{"formula": "Bi1 Cs2 Sb1 Te4", "sg": "Pm, monoclinic", "case": "(1,1) superlattice", "xc": "rMS-RPBEl", "remark": "doubtful", "harmonic average of the effective mass of holes over crystal directions [m₀]": 1.369}
{"formula": "cubic LaAlO3", "sg": "Pm-3m", "xc": "HSE06 hybrid DFT", "remark": "doubtful", "harmonic average of the effective mass of holes over crystal directions [m₀]": 0.839}
{"formula": "Ba1 Cu1 La1 Se3", "sg": "P21/m, monoclinic", "xc": "r2SCAN meta-GGA", "harmonic average of the effective mass of holes over crystal directions [m₀]": 1.358}
{"formula": "Ge2 Pt2 Se1 Te1", "sg": "P21, monoclinic", "case": "(2,2) superlattice", "xc": "TASK", "harmonic average of the effective mass of holes over crystal directions [m₀]": 0.211}
{"formula": "Ag2 Cd2 La1 P4 Sc1", "sg": "P3m1, trigonal", "case": "(1,1) superlattice", "xc": "HSE06 hybrid DFT", "harmonic average of the effective mass of holes over crystal directions [m₀]": 0.214}
{"formula": "LiLa2AuO2Te2", "sg": "P-4m2", "xc": "vdW-DF2", "harmonic average of the effective mass of holes over crystal directions [m₀]": 0.434}
{"formula": "Bi2 Ru3 Ti2", "sg": "R3m, rhombohedral", "xc": "r2SCAN meta-GGA", "harmonic average of the effective mass of holes over crystal directions [m₀]": 0.495}
{"formula": "In1 N2 Sc1", "sg": "P-4m2, tetragonal", "case": "(1,1) superlattice", "xc": "DFT (PBEsol)", "harmonic average of the effective mass of holes over crystal directions [m₀]": 1.111, "isotropic shear modulus μ (Hill approximation) [GPa]": 44.19, "VRH Young's modulus [GPa]": 120.0, "Poisson's ratio (Voigt–Reuss–Hill average)": 0.358, "longitudinal acoustic velocity (polycrystalline average) [km s⁻¹]": 6.170, "transverse sound velocity v_t of the polycrystalline aggregate [km s⁻¹]": 2.901}
{"formula": "Ca1 O4 Se1", "sg": "I41/a, tetragonal", "xc": "r2SCAN meta-GGA", "harmonic average of the effective mass of holes over crystal directions [m₀]": 6.099}
{"formula": "Pt2 S2 Se6 Sn1 Zr1", "sg": "Pm, monoclinic", "case": "(2,2) superlattice", "xc": "rev-vdW-DF2", "harmonic average of the effective mass of holes over crystal directions [m₀]": 0.434}
{"formula": "CdHgC2N4", "sg": "R-3m", "case": "1 + 1 superlattice", "xc": "HSE06 hybrid DFT", "remark": "doubtful", "harmonic average of the effective mass of holes over crystal directions [m₀]": 0.629}
{"formula": "hexagonal Lu2O3", "xc": "AK13", "harmonic average of the effective mass of holes over crystal directions [m₀]": 1.180}
{"formula": "S4 Sn1 Ti1", "sg": "P2221, orthorhombic", "case": "(2,2) superlattice", "xc": "r2SCAN meta-GGA", "remark": "doubtful", "harmonic average of the effective mass of holes over crystal directions [m₀]": 2.525}
{"formula": "YScN2", "sg": "P4/mmm", "case": "1 + 1 superlattice", "xc": "HSE06 hybrid DFT", "harmonic average of the effective mass of holes over crystal directions [m₀]": 0.354}
{"formula": "Ca2 Ge1 O6 Si1", "sg": "R-3m, rhombohedral", "case": "(2,2) superlattice", "xc": "HSE06 hybrid DFT", "harmonic average of the effective mass of holes over crystal directions [m₀]": 0.896}
{"formula": "PNBrCl", "sg": "Cm", "case": "1 + 1 superlattice", "xc": "GLLB-SC", "harmonic average of the effective mass of holes over crystal directions [m₀]": 2.822}
{"formula": "Cl2 I1 La1", "sg": "P21/m, monoclinic", "xc": "revTPSS", "remark": "doubtful", "harmonic average of the effective mass of holes over crystal directions [m₀]": 1.641}
{"formula": "Br1 Cl1 In2", "sg": "Pmmn, orthorhombic", "case": "(2,2) superlattice", "xc": "DFT-LDA", "remark": "doubtful", "harmonic average of the effective mass of holes over crystal directions [m₀]": 0.253}
{"formula": "Se1 Zn1", "sg": "P42/mnm, tetragonal", "xc": "r2SCAN meta-GGA", "harmonic average of the effective mass of holes over crystal directions [m₀]": 0.419, "lab value": "Se1 Zn1 (zincblende, F-43m): hole mass 0.6 m_e (300 K)"}
{"formula": "Ge1 O4 Sn1", "sg": "Cmmm, orthorhombic", "xc": "DFT (PBEsol)", "harmonic average of the effective mass of holes over crystal directions [m₀]": 1.341}
{"formula": "La4Se3S3", "sg": "Pm", "case": "1 + 1 superlattice", "xc": "HLE17", "harmonic average of the effective mass of holes over crystal directions [m₀]": 1.106, "median optical transition energy E_med [eV]": 4.638}
{"formula": "Be1 Cd2 S1 Se2", "sg": "Imm2, orthorhombic", "xc": "DFT (PBEsol)", "harmonic average of the effective mass of holes over crystal directions [m₀]": 0.262}
{"formula": "Hg2 In1 Li1 S2 Se2", "sg": "C2, monoclinic", "case": "(1,1) superlattice", "xc": "rSCAN", "harmonic average of the effective mass of holes over crystal directions [m₀]": 0.298}
{"formula": "Pt1 S1 Se3 Zr1", "sg": "Cm, monoclinic", "xc": "r2SCAN+D3(BJ)", "harmonic average of the effective mass of holes over crystal directions [m₀]": 0.975}
{"formula": "Ba1 Ca1 O4", "sg": "Cmme, orthorhombic", "case": "(2,2) superlattice", "xc": "HSE06 hybrid DFT", "remark": "doubtful: two programs disagree under PBEsol", "harmonic average of the effective mass of holes over crystal directions [m₀]": 2.757}
{"formula": "Ni1 O4 Pt1", "sg": "P-3m1, trigonal", "case": "(4,4) superlattice", "xc": "r2SCAN+rVV10", "harmonic average of the effective mass of holes over crystal directions [m₀]": 2.548}
{"formula": "In1 S1", "sg": "Pnnm, orthorhombic", "xc": "HSE06 hybrid DFT", "harmonic average of the effective mass of holes over crystal directions [m₀]": 0.526, "median optical transition energy E_med [eV]": 5.170}
{"formula": "O8 P1 Sc2 V1", "sg": "I-4m2, tetragonal", "case": "(1,1) superlattice", "xc": "OFR2", "harmonic average of the effective mass of holes over crystal directions [m₀]": 5.127}
{"formula": "Mg3ZnSeSTe2", "sg": "Pmm2", "case": "1 + 1 superlattice", "xc": "r2SCAN+D4", "harmonic average of the effective mass of holes over crystal directions [m₀]": 0.594}
{"formula": "Cd2 Mg2 S4 Se1 Te1 Zn2", "sg": "Cm, monoclinic", "case": "(2,2) superlattice", "xc": "r2SCAN meta-GGA", "harmonic average of the effective mass of holes over crystal directions [m₀]": 0.417}
{"formula": "AlGaS2Te", "sg": "Pmm2", "case": "2 + 2 superlattice", "xc": "r2SCAN meta-GGA", "harmonic average of the effective mass of holes over crystal directions [m₀]": 1.926, "median optical transition energy E_med [eV]": 5.948}
{"formula": "Al1 N2 Sc1", "sg": "Pmc21, orthorhombic", "xc": "DFT-LDA", "harmonic average of the effective mass of holes over crystal directions [m₀]": 0.467}